Calculated properties

Formula; Space group; Theory; Bader partial charge averaged over Y sites [e]; Bader partial charge averaged over Mg sites [e]; Bader partial charge averaged over Rh sites [e]
tetragonal YMg3Rh4; P4/mmm, No. 123; r2SCAN; 1.56; 1.58; -1.57